Relaxed structures from a DFT study of these cases:
- a regular As-As bond with added N near the interface of Al2O3 on As-terminated In0.5Ga0.5As(001)
- a regular As-As bond near the interface of Al2O3 on As-terminated In0.5Ga0.5As(001)

They can include metastable forms and reference structures, such as a clean host or a free molecule. Learned potentials proposed many of the starting structures, and made any amorphous part.

A periodic cell (Al58As56Ga24H4In24NO81, charge -1), relaxed in r2SCAN:
248
Lattice="11.849 0 0 0 11.7451 0 -0.5169 -0.4714 31.2563" pbc="T T T"
As 0.92 0.766 0.21
As 7.936 2.076 0.227
As 4.14 4.733 0.208
As 8.105 7.758 0.247
As 10.652 4.877 0.401
H 5.249 5.759 0.386
As 0.679 6.538 0.486
As 3.459 9.389 0.645
As 9.585 9.722 0.632
In 11.799 2.789 1.555
In 5.783 8.745 1.558
Ga 2.639 11.511 1.598
Ga 8.511 0.031 1.742
In 5.717 2.975 1.679
Ga 2.622 5.751 1.898
Ga 8.999 5.978 1.856
In 11.686 8.648 1.871
As 4.09 1.352 3.006
As 10.071 1.425 3.098
As 7.379 4.457 3.101
As 4.172 7.229 3.184
As 7.234 10.214 3.205
As 1.406 4.158 3.291
As 1.377 10.181 3.293
As 10.127 7.332 3.506
In 5.634 -0.033 4.635
Ga 8.677 2.877 4.567
Ga 2.834 2.775 4.676
In 5.708 5.759 4.69
Ga 2.789 8.693 4.666
In 11.572 11.669 4.667
In 11.707 5.69 4.773
Ga 8.639 8.8 4.762
As 1.395 1.356 6.121
As 7.294 1.422 6.064
As 9.998 4.283 6.147
As 4.091 10.215 6.134
As 4.148 4.261 6.161
As 1.43 7.25 6.155
As 7.265 7.286 6.154
As 10.013 10.239 6.197
Ga 2.726 -0.09 7.625
Ga 8.633 -0.025 7.591
In 5.741 2.83 7.648
In 11.647 2.838 7.598
Ga 2.773 5.777 7.592
Ga 8.65 5.81 7.596
In 11.642 8.719 7.617
In 5.686 8.766 7.63
As 1.371 4.359 9.041
As 4.104 1.377 9.092
As 10.013 1.401 9.051
As 7.297 4.363 9.088
As 4.098 7.258 9.059
As 10.009 7.269 9.075
As 1.364 10.206 9.099
As 7.284 10.256 9.068
Ga 2.738 2.908 10.504
Ga 8.684 2.889 10.519
Ga 2.736 8.711 10.538
Ga 8.635 8.774 10.533
In 5.708 -0.061 10.605
In 11.58 -0.069 10.551
In 5.674 5.822 10.568
In 11.601 5.785 10.55
As 1.31 1.5 11.926
As 7.316 1.482 12.008
As 4.077 4.347 12.029
As 10.035 4.291 12.032
As 1.333 7.273 11.995
As 7.272 7.302 12.005
As 4.135 10.137 11.999
As 9.976 10.232 12.025
Ga 2.713 -0.021 13.236
Ga 8.625 5.782 13.417
Ga 8.646 0.022 13.502
In 5.75 2.949 13.527
Ga 2.668 5.806 13.481
In 11.569 8.729 13.475
In -0.219 2.876 13.598
In 5.72 8.712 13.609
As 4.02 1.417 14.71
As 1.262 10.433 14.693
As 9.938 7.212 14.888
As 7.264 4.502 15.048
As 3.978 7.239 14.964
As 7.321 10.332 14.967
As 10.059 1.398 15.102
As 1.33 4.398 15.083
Ga 2.771 9.132 16.073
In 5.35 -0.154 16.296
Ga 2.736 2.76 16.358
Ga 8.6 2.929 16.416
Ga 8.799 8.86 16.365
In 11.51 5.89 16.521
In -0.133 -0.093 16.62
In 5.526 5.873 16.633
N 4.051 10.112 17.038
As 0.798 8.108 17.434
H 8.274 0.268 17.645
As 6.773 7.965 17.627
As 2.04 0.872 17.733
As 7.194 1.336 17.709
As 4.581 3.616 17.696
As 10.681 9.56 17.922
As 10.019 4.465 18.23
As 4.723 9.183 18.45
H 1.173 7.841 18.879
Al 3.035 3.899 19.434
O 9.572 -0.265 19.751
O 1.438 4.623 19.765
Al -0.136 3.703 19.854
O 6.943 5.811 19.887
O -0.005 1.919 20.023
Al 8.705 5.63 19.989
Al 7.035 7.743 20.012
Al 1.595 1.05 20.096
Al 7.45 1.683 20.129
O 4.443 0.287 20.369
O 8.883 7.388 20.436
O 7.048 9.465 20.382
Al 5.565 10.675 20.441
Al 10.388 1.016 20.5
O 9.114 2.297 20.509
O 3.856 5.087 20.595
Al 8.331 10.623 20.567
O 2.776 2.48 20.716
O 6.097 2.734 20.721
O 7.073 0.105 20.844
Al 4.515 1.878 20.841
Al 5.515 5.663 20.904
Al 2.168 5.793 21.049
O 5.528 7.411 21.167
O 1.175 -0.165 21.264
O 2.675 7.463 21.429
O 11.166 3.827 21.588
O 8.784 4.901 21.633
O 0.414 6.358 21.599
Al 9.903 8.204 21.685
O -0.252 8.853 21.85
O 9.216 9.846 21.902
Al 9.355 3.262 22.018
Al 4.199 8.254 22.01
O 4.742 9.967 21.992
O 10.509 0.714 22.285
O 6.28 5.056 22.447
Al 1.125 7.81 22.396
Al 0.698 10.363 22.364
O 4.449 2.604 22.548
Al 6.219 3.264 22.476
O 2 4.725 22.517
Al 0.199 4.958 22.621
O 7.827 2.49 22.665
Al 2.732 3.155 22.71
Al 7.964 5.851 22.929
O 9.321 7.124 23.014
O 1.961 9.358 23.051
Al 9.788 10.842 23.222
Al 11.443 1.812 23.333
O 1.274 2.367 23.302
Al 4.826 10.921 23.529
O 10.13 2.959 23.679
O 4.126 7.671 23.732
O 5.921 0.691 23.765
O -0.39 10.713 23.82
O 8.501 -0.023 24.018
Al 7.498 1.431 24.033
O 3.558 0.468 24.102
O 1.265 7.25 24.098
O 6.156 3.093 24.34
O -0.382 5.133 24.316
O 7.121 7.005 24.25
O 6.162 9.943 24.35
Al 4.656 1.894 24.429
O 8.346 4.81 24.395
O 3.239 3.26 24.62
Al 8.836 7.673 24.641
Al 2.617 8.523 24.561
O 9.095 9.392 24.56
Al 5.423 7.147 24.789
O 3.798 9.929 24.846
Al 9.987 4.253 24.898
Al 7.738 10.393 24.944
O -0.011 1.381 25.023
Al 6.705 4.597 25.095
Al 1.558 2.364 25.2
O 5.139 5.44 25.269
Al 0.852 6.023 25.321
Al -0.093 -0.309 25.402
Al 3.051 -0.335 25.656
O 7.933 1.621 25.819
Al 3.63 4.575 25.801
O 2.512 5.865 25.949
O 1.385 10.708 25.946
O 9.591 6.912 25.977
Al 5.34 9.816 25.97
O 1.004 3.665 26.23
O 2.48 1.265 26.274
O 4.958 1.929 26.263
O 5.355 8.059 26.322
O 2.264 8.402 26.324
O 10.351 0 26.484
O 9.891 3.419 26.451
Al 9.561 1.628 26.602
O 7.123 10.233 26.584
Al 6.578 2.3 26.744
O 6.844 4.064 26.75
O 0.329 6.658 26.908
O 4.437 11.072 26.874
Al 10.625 7.502 27.236
O 11.173 9.202 27.263
Al 1.167 9.517 27.34
O 3.535 3.819 27.45
Al 3.522 1.999 27.525
Al 2.177 6.946 27.472
Al 1.123 3.628 27.97
Al 10.643 10.774 27.985
Al 5.23 7.59 28.052
Al 7.702 9.994 28.246
Al 9.713 3.678 28.295
Al 6.777 4.811 28.344
O 3.86 6.495 28.254
O 9.403 1.901 28.376
O 6.918 1.991 28.413
O 6.612 6.547 28.427
O 8.41 8.44 28.372
O 0.479 11.084 28.383
O 1.866 2.099 28.604
Al 4.767 11.185 28.637
O 11.373 4.075 28.683
O 1.707 5.255 28.703
O 1.795 8.406 28.664
O 9.065 11.086 28.709
O 8.485 4.88 28.76
O 10.36 6.73 28.832
O 4.72 9.125 28.795
O 4.468 1.305 28.899
Al 3.638 4.858 28.971
O 6.562 11.145 29.01
Al 8.456 6.833 29.085
Al 8.02 0.781 29.197
O 5.442 4.065 29.217
O 2.986 11.01 29.171
Al 1.563 0.432 29.337
Al -0.065 5.706 29.342
Al 3.072 9.25 29.586
Al 5.69 2.32 29.685
H 9.487 9.458 30.459

A periodic cell (Al58As56Ga24H4In24NO81, charge -1), relaxed in r2SCAN:
248
Lattice="11.849 0 0 0 11.7451 0 -0.5169 -0.4714 31.2563" pbc="T T T"
As 0.945 0.731 0.217
As 7.935 2.068 0.227
As 4.127 4.692 0.188
As 8.113 7.725 0.249
As 10.625 4.787 0.39
H 5.234 5.709 0.414
As 0.644 6.461 0.485
As 3.467 9.331 0.612
As 9.596 9.683 0.641
In 11.792 2.725 1.574
In 5.782 8.694 1.558
Ga 2.645 11.436 1.604
Ga 8.511 -0.018 1.743
In 5.712 2.907 1.674
Ga 2.608 5.678 1.894
Ga 8.994 5.902 1.85
In 11.68 8.568 1.886
As 4.106 1.263 3.019
As 10.076 1.348 3.118
As 7.376 4.379 3.113
As 4.172 7.153 3.181
As 7.25 10.138 3.216
As 1.412 4.08 3.305
As 1.386 10.092 3.301
As 10.126 7.239 3.516
Ga 8.68 2.79 4.587
Ga 2.842 2.677 4.683
In 5.702 5.674 4.697
Ga 2.796 8.597 4.683
In 5.65 11.618 4.66
In 11.577 11.57 4.679
In 11.711 5.601 4.794
Ga 8.643 8.7 4.779
As 1.42 1.238 6.136
As 7.324 1.313 6.095
As 4.17 4.146 6.175
As 10.021 4.173 6.176
As 1.454 7.135 6.184
As 7.281 7.169 6.173
As 4.119 10.095 6.159
As 10.038 10.121 6.216
In 11.673 2.712 7.62
Ga 2.796 5.641 7.619
Ga 8.667 5.69 7.625
In 11.664 8.599 7.647
Ga 2.754 11.529 7.649
Ga 8.666 11.594 7.619
In 5.763 2.713 7.673
In 5.701 8.625 7.665
As 4.146 1.238 9.124
As 10.071 1.248 9.088
As 1.416 4.201 9.081
As 7.33 4.225 9.127
As 4.143 7.082 9.105
As 10.037 7.137 9.107
As 1.416 10.056 9.132
As 7.313 10.118 9.086
Ga 8.723 2.73 10.536
Ga 2.79 2.749 10.561
In 11.633 5.633 10.565
Ga 2.783 8.538 10.574
Ga 8.658 8.64 10.563
In 5.737 11.521 10.638
In 11.657 11.529 10.599
In 5.702 5.638 10.65
As 1.427 1.301 12.01
As 7.357 1.315 12.03
As 10.086 4.115 12.043
As 1.39 7.078 12.025
As 7.283 7.179 12.046
As 4.186 9.952 12.044
As 10.024 10.091 12.047
As 4.132 4.134 12.146
Ga 8.647 5.618 13.378
Ga 2.807 11.501 13.361
Ga 8.7 -0.115 13.533
In 11.614 8.551 13.454
In 5.766 2.645 13.641
In -0.131 2.708 13.6
Ga 2.723 5.638 13.572
In 5.745 8.57 13.719
As 10.036 6.971 14.827
As 1.306 10.191 14.751
As 4.269 0.923 14.958
As 7.301 4.323 14.995
As 7.496 10.106 15.016
As 10.12 1.297 15.124
As 4.007 7.08 15.093
As 1.462 4.1 15.158
Ga 2.711 8.892 16.275
Ga 2.914 2.367 16.387
Ga 8.751 2.952 16.426
Ga 8.83 8.434 16.404
In -0.273 5.637 16.465
In -0.244 11.35 16.575
In 5.682 5.661 16.672
In 5.854 11.265 16.731
As 6.673 7.926 17.427
As 0.707 7.853 17.454
H 8.585 0.499 17.848
As 1.907 0.576 17.844
As 7.408 1.456 17.751
As 4.551 3.446 17.82
As 10.629 9.307 17.948
As 9.993 4.495 18.246
As 3.247 10.178 18.385
N 4.966 10.639 18.544
H 1.12 7.582 18.887
Al 2.992 4.022 19.445
O 1.389 4.73 19.737
O 9.629 -0.239 19.766
O 6.885 5.9 19.821
Al 6.926 7.896 19.831
Al -0.165 3.777 19.867
Al 8.637 5.756 19.946
O 0.028 1.994 19.985
Al 1.629 1.111 20.202
Al 7.467 1.836 20.157
O 6.962 9.626 20.178
Al 5.496 10.905 20.345
O 8.791 7.509 20.392
Al 10.415 1.074 20.496
O 9.152 2.369 20.522
O 3.814 5.223 20.545
Al 8.28 10.721 20.5
O 4.337 0.465 20.704
O 2.708 2.615 20.698
O 6.116 2.895 20.713
O 7.053 0.24 20.782
Al 4.496 2.109 20.8
Al 5.483 5.79 20.861
Al 2.116 5.91 21.026
O 5.436 7.545 21.014
O 1.115 -0.035 21.375
O 2.617 7.578 21.392
O 11.158 3.909 21.593
O 8.761 5.004 21.588
O 0.365 6.45 21.581
Al 9.822 8.313 21.642
O -0.326 8.951 21.84
O 9.101 9.936 21.881
O 4.733 10.047 21.918
Al 9.348 3.37 22.007
Al 4.157 8.365 21.95
O 10.49 0.791 22.285
O 6.256 5.209 22.414
Al 1.067 7.908 22.372
Al 0.625 10.442 22.394
O 4.426 2.826 22.513
Al 6.204 3.411 22.468
O 1.98 4.854 22.501
O 7.809 2.614 22.641
Al 0.179 5.057 22.621
Al 2.707 3.29 22.731
Al 7.945 5.957 22.894
O 9.285 7.225 22.984
O 1.905 9.443 23.034
Al 9.727 10.923 23.196
Al 11.422 1.9 23.319
O 1.238 2.507 23.299
Al 4.79 11.059 23.427
O 5.891 0.834 23.698
O 10.108 3.047 23.674
O 4.103 7.763 23.676
O 11.384 10.766 23.831
O 8.462 0.082 23.998
Al 7.473 1.544 24.004
O 3.535 0.59 24.07
O 1.233 7.336 24.073
O 7.093 7.097 24.241
O 6.141 3.217 24.322
O 11.442 5.224 24.312
O 6.116 10.09 24.301
Al 4.64 2.01 24.401
O 8.332 4.915 24.37
Al 2.591 8.616 24.524
O 9.044 9.487 24.531
O 3.213 3.358 24.617
Al 8.808 7.767 24.62
Al 5.386 7.236 24.749
O 3.757 10.032 24.786
Al 9.962 4.341 24.891
Al 7.694 10.494 24.913
O -0.019 1.444 24.994
Al 6.693 4.713 25.09
Al 1.53 2.446 25.191
O 5.112 5.537 25.259
Al 0.821 6.128 25.307
Al -0.132 -0.237 25.389
Al 3.023 -0.24 25.611
O 7.903 1.714 25.802
Al 3.61 4.665 25.796
O 2.479 5.944 25.933
Al 5.293 9.913 25.908
O 1.359 10.793 25.918
O 9.576 7.014 25.957
O 4.943 2.021 26.238
O 0.973 3.729 26.233
O 2.459 1.349 26.259
O 5.31 8.155 26.275
O 2.246 8.485 26.292
O 9.861 3.504 26.444
O 10.328 0.093 26.479
Al 9.529 1.714 26.589
O 7.089 10.296 26.55
Al 6.557 2.394 26.736
O 6.826 4.157 26.738
O 4.398 11.152 26.842
O 0.309 6.748 26.903
Al 10.6 7.594 27.23
O 11.157 9.292 27.25
Al 1.153 9.604 27.313
O 3.517 3.896 27.439
Al 2.161 7.035 27.447
Al 3.507 2.074 27.504
Al 1.106 3.691 27.968
Al 5.211 7.672 28.006
Al 10.632 10.864 27.977
O 3.844 6.572 28.23
Al 7.686 10.062 28.208
Al 9.693 3.75 28.296
Al 6.759 4.897 28.333
O 9.377 1.973 28.364
O 6.898 2.08 28.409
O 6.594 6.633 28.392
O 8.404 8.511 28.359
O 0.473 11.169 28.363
O 1.852 2.165 28.606
O 1.785 8.49 28.637
Al 4.751 11.253 28.602
O 11.355 4.148 28.673
O 1.695 5.326 28.695
O 9.046 11.151 28.694
O 8.468 4.962 28.75
O 10.351 6.806 28.827
O 4.712 9.202 28.763
O 4.455 1.376 28.872
Al 3.62 4.933 28.957
O 6.547 11.22 28.967
Al 8.443 6.903 29.072
Al 7.991 0.843 29.175
O 5.427 4.149 29.208
O 2.987 11.074 29.179
Al 1.563 0.492 29.335
Al -0.069 5.778 29.318
Al 3.072 9.31 29.568
Al 5.663 2.397 29.679
H 9.501 9.425 30.468

A periodic cell (Al58As56Ga24H4In24NO81, charge -1), relaxed in r2SCAN:
248
Lattice="11.849 0 0 0 11.7451 0 -0.5169 -0.4714 31.2563" pbc="T T T"
As 0.935 0.74 0.217
As 7.927 2.066 0.226
As 4.124 4.703 0.197
As 8.105 7.735 0.25
As 10.627 4.812 0.397
H 5.23 5.725 0.411
As 0.648 6.482 0.488
As 3.459 9.346 0.624
As 9.588 9.695 0.64
In 11.789 2.742 1.57
In 5.777 8.708 1.56
Ga 2.638 11.456 1.605
Ga 8.504 -0.005 1.745
In 5.707 2.927 1.676
Ga 2.605 5.697 1.898
Ga 8.99 5.925 1.855
In 11.677 8.591 1.883
As 4.095 1.289 3.018
As 10.067 1.37 3.113
As 7.371 4.402 3.112
As 4.165 7.174 3.184
As 7.237 10.161 3.217
As 1.402 4.102 3.305
As 1.378 10.116 3.303
As 10.12 7.268 3.515
Ga 8.673 2.816 4.583
Ga 2.832 2.704 4.684
In 5.697 5.698 4.697
Ga 2.789 8.621 4.681
In 5.637 11.646 4.659
In 11.569 11.599 4.675
In 11.702 5.628 4.791
Ga 8.636 8.732 4.776
As 1.404 1.271 6.134
As 7.31 1.346 6.09
As 4.157 4.179 6.173
As 10.006 4.206 6.172
As 1.44 7.168 6.181
As 7.27 7.205 6.169
As 4.104 10.126 6.156
As 10.024 10.158 6.213
Ga 8.653 -0.11 7.616
In 11.657 2.748 7.616
Ga 2.782 5.678 7.615
Ga 8.654 5.728 7.62
In 11.65 8.636 7.641
Ga 2.732 11.557 7.642
In 5.75 2.749 7.669
In 5.697 8.671 7.662
As 4.129 1.262 9.103
As 10.046 1.298 9.087
As 1.397 4.24 9.074
As 7.31 4.271 9.121
As 4.119 7.141 9.091
As 10.02 7.181 9.101
As 1.377 10.108 9.135
As 7.31 10.159 9.09
Ga 2.768 2.766 10.53
Ga 8.7 2.783 10.539
In 5.685 5.707 10.626
In 11.615 5.679 10.554
Ga 2.756 8.592 10.562
Ga 8.661 8.689 10.573
In 5.727 11.569 10.629
In 11.609 11.577 10.613
As 1.39 1.35 12.005
As 7.342 1.359 12.031
As 10.062 4.178 12.041
As 1.359 7.138 12.011
As 7.272 7.235 12.037
As 4.168 10.006 12.026
As 4.114 4.168 12.072
As 10 10.139 12.098
Ga 2.788 -0.191 13.338
Ga 8.645 5.699 13.383
Ga 2.679 5.628 13.476
In -0.206 8.631 13.503
Ga 8.647 -0.07 13.578
In 5.766 2.748 13.598
In -0.178 2.757 13.6
In 5.73 8.628 13.692
As 9.971 7.108 14.849
As 1.38 10.242 14.814
As 4.128 1.161 14.888
As 7.324 4.374 14.997
As 4.001 7.025 14.953
As 10.117 1.312 15.133
As 1.369 4.232 15.125
As 7.285 10.284 15.084
Ga 2.837 8.838 16.217
Ga 8.777 8.716 16.313
Ga 2.721 2.511 16.42
Ga 8.777 2.988 16.423
In 11.537 5.789 16.484
In 5.563 5.611 16.584
In -0.125 -0.241 16.656
In 5.562 -0.081 16.746
As 6.704 7.783 17.491
As 0.746 7.98 17.475
H 8.476 0.452 17.781
As 2.076 0.598 17.808
As 7.406 1.526 17.761
As 4.52 3.457 17.771
As 10.617 9.428 17.919
As 4.501 8.958 18.123
As 10.021 4.517 18.244
N 5.045 10.622 18.508
H 1.085 7.675 18.921
Al 3.003 3.989 19.453
O 1.407 4.71 19.75
O 9.609 -0.246 19.759
Al -0.147 3.756 19.868
O 6.907 5.854 19.856
Al 6.953 7.829 19.925
O 0.021 1.975 19.992
Al 8.662 5.705 19.975
Al 1.624 1.084 20.136
Al 7.471 1.81 20.175
O 6.973 9.563 20.213
Al 5.502 10.87 20.327
O 8.812 7.467 20.404
Al 10.416 1.053 20.493
O 9.155 2.353 20.524
Al 8.282 10.686 20.498
O 3.832 5.184 20.568
O 4.357 0.429 20.665
O 2.725 2.592 20.72
O 6.106 2.862 20.727
O 7.055 0.202 20.77
Al 4.495 2.062 20.838
Al 5.501 5.729 20.895
Al 2.135 5.882 21.039
O 5.504 7.477 21.123
O 1.12 -0.082 21.313
O 2.639 7.551 21.405
O 11.166 3.889 21.595
O 8.774 4.97 21.615
O 0.382 6.428 21.588
Al 9.837 8.283 21.655
O -0.313 8.923 21.837
O 9.119 9.909 21.877
O 4.732 10.015 21.913
Al 9.36 3.335 22.019
Al 4.183 8.323 21.971
O 10.497 0.767 22.283
O 6.272 5.151 22.446
Al 1.081 7.887 22.378
Al 0.638 10.425 22.376
O 4.433 2.777 22.543
Al 6.213 3.361 22.488
O 1.988 4.823 22.514
O 7.818 2.566 22.644
Al 0.187 5.033 22.625
Al 2.707 3.252 22.724
Al 7.951 5.92 22.917
O 9.287 7.197 22.993
O 1.91 9.425 23.038
Al 9.737 10.898 23.194
Al 11.429 1.869 23.325
O 1.245 2.467 23.303
Al 4.795 11.02 23.431
O 5.896 0.795 23.709
O 10.118 3.018 23.681
O 4.104 7.734 23.697
O 11.398 10.748 23.822
O 8.47 0.05 23.999
Al 7.477 1.509 24.018
O 3.538 0.555 24.073
O 1.237 7.318 24.08
O 6.158 3.172 24.341
O -0.401 5.199 24.317
O 7.099 7.061 24.257
O 6.123 10.049 24.301
Al 4.64 1.974 24.411
O 8.34 4.879 24.385
Al 2.594 8.593 24.532
O 9.054 9.458 24.531
O 3.214 3.325 24.626
Al 8.813 7.74 24.63
Al 5.39 7.203 24.764
O 3.765 10.003 24.793
Al 9.974 4.311 24.899
Al 7.701 10.462 24.912
O -0.017 1.418 25.002
Al 6.698 4.681 25.096
Al 1.535 2.418 25.197
O 5.115 5.502 25.264
Al 0.826 6.106 25.311
Al -0.126 -0.266 25.388
Al 3.028 -0.271 25.618
O 7.911 1.68 25.811
Al 3.609 4.636 25.801
O 2.481 5.918 25.938
Al 5.301 9.883 25.912
O 1.363 10.763 25.921
O 9.581 6.986 25.963
O 4.945 1.989 26.247
O 0.975 3.701 26.239
O 2.463 1.318 26.264
O 5.317 8.127 26.287
O 2.252 8.46 26.301
O 10.333 0.062 26.481
O 9.868 3.475 26.452
O 7.095 10.272 26.55
Al 9.537 1.684 26.597
Al 6.561 2.366 26.737
O 6.829 4.129 26.745
O 4.405 11.121 26.846
O 0.312 6.723 26.907
Al 10.603 7.568 27.236
O 11.16 9.265 27.254
Al 1.156 9.577 27.32
O 3.519 3.87 27.445
Al 3.508 2.048 27.511
Al 2.163 7.008 27.455
Al 1.106 3.668 27.972
Al 5.213 7.647 28.018
Al 10.634 10.837 27.979
O 3.845 6.547 28.237
Al 7.689 10.039 28.209
Al 9.695 3.725 28.301
Al 6.76 4.87 28.34
O 9.382 1.948 28.372
O 6.901 2.052 28.409
O 6.594 6.607 28.404
O 8.405 8.487 28.357
O 0.474 11.142 28.369
O 1.855 2.142 28.608
O 1.785 8.464 28.644
Al 4.753 11.227 28.607
O 11.356 4.124 28.682
O 1.694 5.302 28.7
O 9.049 11.128 28.695
O 8.469 4.937 28.757
O 10.351 6.782 28.831
O 4.711 9.177 28.775
O 4.456 1.35 28.878
Al 3.622 4.909 28.962
O 6.549 11.194 28.971
Al 8.444 6.881 29.076
Al 7.994 0.819 29.179
O 5.428 4.121 29.214
O 2.984 11.052 29.177
Al 1.562 0.472 29.337
Al -0.07 5.755 29.327
Al 3.069 9.29 29.575
Al 5.667 2.37 29.679
H 9.487 9.439 30.467

A periodic cell (Al58As56Ga24H4In24NO81, net moment 1 μB), relaxed in r2SCAN:
248
Lattice="11.849 0 0 0 11.7451 0 -0.5169 -0.4714 31.2563" pbc="T T T"
As 0.96 0.708 0.218
As 7.951 2.063 0.233
As 4.134 4.671 0.189
As 8.116 7.695 0.252
As 10.617 4.74 0.39
H 5.238 5.687 0.441
As 0.633 6.418 0.491
As 3.479 9.301 0.604
As 9.596 9.652 0.656
In 11.79 2.686 1.582
In 5.786 8.663 1.563
Ga 2.649 11.397 1.607
In 5.711 2.872 1.673
Ga 8.512 11.695 1.751
Ga 2.603 5.638 1.898
Ga 8.992 5.86 1.852
In 11.675 8.522 1.896
As 4.106 1.221 3.028
As 10.074 1.309 3.134
As 7.372 4.336 3.126
As 4.167 7.117 3.189
As 7.25 10.097 3.232
As 1.408 4.039 3.317
As 1.386 10.048 3.306
As 10.12 7.191 3.526
Ga 8.671 2.743 4.6
Ga 2.835 2.626 4.689
In 5.69 5.626 4.7
Ga 2.787 8.549 4.692
In 11.571 11.515 4.683
In 5.64 11.568 4.67
In 11.699 5.551 4.803
Ga 8.636 8.646 4.79
As 7.318 1.256 6.114
As 1.414 1.179 6.151
As 4.163 4.092 6.186
As 10.014 4.119 6.197
As 1.445 7.08 6.2
As 7.28 7.104 6.19
As 4.109 10.042 6.18
As 10.034 10.065 6.229
In 11.662 2.645 7.629
Ga 2.783 5.575 7.626
Ga 8.66 11.532 7.628
In 5.749 2.652 7.681
Ga 8.657 5.622 7.65
In 11.649 8.536 7.657
In 5.693 8.559 7.665
Ga 2.738 11.467 7.67
As 4.135 1.177 9.149
As 10.064 1.18 9.11
As 1.407 4.128 9.1
As 4.138 7.012 9.113
As 10.029 7.073 9.138
As 7.309 10.043 9.096
As 7.321 4.141 9.16
As 1.394 9.987 9.163
Ga 8.713 2.639 10.568
Ga 2.768 2.674 10.584
In 11.621 5.551 10.577
Ga 2.776 8.458 10.572
Ga 8.642 8.57 10.582
In 5.735 11.448 10.633
In 11.628 11.457 10.631
In 5.68 5.556 10.657
As 1.412 1.219 12.048
As 1.405 6.982 12.038
As 4.178 9.88 12.041
As 7.364 1.188 12.077
As 10.068 4.042 12.068
As 7.265 7.093 12.063
As 9.99 10.013 12.101
As 4.127 4.047 12.178
Ga 8.619 5.534 13.399
In -0.223 8.464 13.431
Ga 2.804 11.407 13.371
In 5.774 2.545 13.641
In -0.176 2.616 13.619
Ga 2.702 5.529 13.598
Ga 8.686 11.523 13.637
In 5.717 8.486 13.692
As 10.053 6.892 14.805
As 1.304 10.1 14.754
As 4.261 0.837 14.981
As 7.302 4.195 15.013
As 3.979 7.04 15.115
As 7.377 9.989 15.145
As 10.095 1.216 15.196
As 1.426 4.005 15.18
Ga 8.954 8.454 16.331
Ga 2.603 8.766 16.312
Ga 2.902 2.291 16.385
Ga 8.723 2.857 16.534
In 11.509 5.512 16.482
In 5.545 5.459 16.562
In -0.211 11.275 16.575
In 5.761 11.26 16.855
As 7.061 7.353 17.53
As 0.624 7.739 17.483
As 4.511 3.369 17.831
H 8.487 0.377 17.946
As 1.971 0.465 17.892
As 7.343 1.374 17.899
As 10.622 9.286 17.969
As 9.928 4.412 18.235
As 3.1 10.009 18.437
N 4.968 10.164 18.685
H 1.047 7.512 18.917
Al 5.96 8.619 19.25
Al 2.969 4.067 19.435
O 1.36 4.756 19.716
O 6.872 5.767 19.719
O 9.669 -0.239 19.77
Al -0.18 3.779 19.85
Al 8.603 5.87 19.925
O 0.053 1.994 19.957
O 7 9.705 20.106
Al 1.648 1.136 20.208
Al 7.483 1.853 20.337
O 9.325 7.397 20.264
O 4.411 0.548 20.42
Al 5.558 10.987 20.438
Al 10.442 1.08 20.507
O 9.192 2.375 20.529
O 3.8 5.289 20.479
Al 8.348 10.704 20.535
O 2.711 2.636 20.646
O 6.102 2.935 20.701
Al 5.488 5.947 20.721
O 5.168 7.718 20.67
Al 4.495 2.17 20.759
O 7.116 0.233 20.938
Al 2.097 5.944 21.008
O 1.219 -0.003 21.408
O 2.571 7.615 21.37
O 11.156 3.933 21.575
O 8.717 5.033 21.572
O 0.36 6.481 21.605
Al 9.954 8.264 21.601
Al 4.056 8.475 21.914
O -0.246 9.009 21.855
O 9.163 9.887 21.877
O 4.74 10.149 21.927
Al 9.349 3.432 21.983
O 10.548 0.784 22.281
O 6.207 5.358 22.336
Al 6.18 3.539 22.423
Al 1.082 7.93 22.392
Al 0.694 10.479 22.417
O 4.409 2.843 22.484
O 1.984 4.877 22.475
O 7.776 2.642 22.559
Al 0.177 5.075 22.612
Al 2.71 3.331 22.769
Al 7.945 6.018 22.868
O 9.31 7.25 22.977
O 1.997 9.464 23.02
Al 9.761 10.864 23.216
Al 11.415 1.922 23.328
O 1.234 2.542 23.312
Al 4.821 11.084 23.493
O 4.142 7.812 23.62
O 5.907 0.862 23.699
O 10.085 3.069 23.654
O 11.434 10.778 23.846
Al 7.499 1.563 23.944
O 8.495 0.098 23.96
O 3.558 0.617 24.077
O 1.253 7.378 24.092
O 7.115 7.158 24.218
O 6.131 3.292 24.261
O 8.321 4.95 24.347
O -0.394 5.237 24.308
O 6.152 10.119 24.321
Al 4.664 2.049 24.386
Al 2.626 8.64 24.537
O 9.081 9.524 24.537
O 3.228 3.395 24.613
Al 8.837 7.798 24.603
Al 5.412 7.278 24.718
O 3.794 10.058 24.803
Al 9.954 4.376 24.874
Al 7.73 10.537 24.926
O -0.029 1.479 25.01
Al 6.701 4.741 25.093
Al 1.529 2.475 25.203
O 5.131 5.583 25.252
Al 0.833 6.147 25.31
Al -0.111 -0.212 25.4
Al 3.047 -0.21 25.624
O 7.918 1.745 25.755
Al 3.635 4.7 25.798
O 2.495 5.971 25.928
O 9.598 7.042 25.946
Al 5.332 9.937 25.934
O 1.387 10.82 25.921
O 4.968 2.055 26.217
O 0.988 3.76 26.242
O 2.477 1.382 26.257
O 5.328 8.175 26.262
O 2.279 8.513 26.3
O 9.869 3.532 26.424
O 10.332 0.101 26.474
Al 9.548 1.736 26.559
O 7.125 10.322 26.562
Al 6.584 2.4 26.728
O 6.836 4.166 26.729
O 4.428 11.187 26.848
O 0.329 6.771 26.905
Al 10.616 7.614 27.23
O 11.178 9.312 27.254
Al 1.174 9.626 27.318
O 3.542 3.921 27.435
Al 2.179 7.057 27.448
Al 3.531 2.102 27.5
Al 1.12 3.707 27.977
Al 5.229 7.684 27.994
Al 10.65 10.884 27.979
O 3.859 6.588 28.228
Al 7.71 10.076 28.225
O 9.393 1.988 28.336
Al 9.707 3.765 28.278
Al 6.773 4.909 28.326
O 6.918 2.091 28.402
O 6.611 6.645 28.378
O 8.421 8.523 28.369
O 0.495 11.196 28.356
O 1.874 2.183 28.61
O 1.801 8.509 28.639
Al 4.773 11.275 28.61
O 11.366 4.162 28.671
O 8.483 4.973 28.74
O 1.711 5.34 28.702
O 9.071 11.163 28.71
O 10.367 6.818 28.824
O 4.734 9.217 28.752
O 4.476 1.398 28.865
Al 3.637 4.95 28.96
O 6.567 11.236 28.975
Al 8.458 6.909 29.068
Al 8.016 0.858 29.173
O 5.447 4.165 29.212
O 3.011 11.088 29.19
Al 1.586 0.509 29.34
Al -0.054 5.791 29.315
Al 3.098 9.32 29.567
Al 5.685 2.412 29.677
H 9.504 9.402 30.485
